Calculated properties

MACE-MPA-0 (machine-learned potential) predicts that Ga4Al2Sb2PN3 (Pm) has a ΔHf of -0.27 eV per atom.

DFT (PBE) predicts that Rh4V4Si6Ge (I4/mmm) has a ΔHf of -0.52 eV per atom.

PET-MAD-S 1.6 (machine-learned potential) gives Ga3PAs2 (P3m1) a ΔHf of -0.46 eV per atom.

r2SCAN meta-GGA predicts that Cd2SSe (R-3m) (remark: doubtful: it includes the strain energy of another functional's geometry) has a ΔHf of -0.67 eV per atom.

DFT-LDA predicts that Al2AsSb (P3m1) has a ΔHf of -0.26 eV per atom.

SevenNet-0 (machine-learned potential) predicts that AuAlCl4 (R-3m) (remark: doubtful: it includes the strain energy of another functional's geometry) has a ΔHf of -0.55 eV per atom.

DFT-LDA predicts that GaB5N4As2 (Amm2) has a ΔHf of -0.20 eV per atom.

DFT (PBEsol) gives LiAuTe (lithium gold telluride) (Cmcm) a ΔHf of -0.43 eV per atom.

DFT (PBE) predicts that HgSiO3 (C2/m) (remark: doubtful: it includes the strain energy of another functional's geometry) has a ΔHf of -1.53 eV per atom.

r2SCAN meta-GGA gives the Ta-Mo-Co compound Ta2MoCo9 (R3m) (remark: doubtful: it includes the strain energy of another functional's geometry) a ΔHf of 0.00 eV per atom.

LAK gives WCoSi (tungsten cobalt silicide) (Pnma) (remark: doubtful: it includes the strain energy of another functional's geometry) a ΔHf of -0.15 eV per atom.

DFT (PBEsol) gives TiPt2NiSi4 (titanium platinum nickel silicide) (Pm) (remark: doubtful: it includes the strain energy of another functional's geometry) a ΔHf of -0.58 eV per atom.

PW91 predicts that Cd2Zn3S5 (cadmium zinc sulfide) (R3m) (remark: doubtful: it includes the strain energy of another functional's geometry) has a ΔHf of -0.74 eV per atom.

DFT (PBEsol) predicts that Sn4O7Te (Pmm2) has a ΔHf of -1.32 eV per atom.

DFT (PBEsol) gives Pb2AlSbO6 (P4/mmm) a ΔHf of -1.68 eV per atom.

r2SCAN meta-GGA gives Sr2HfSnO6 (strontium hafnium tin oxide) (Fm-3m) a ΔHf of -3.05 eV per atom.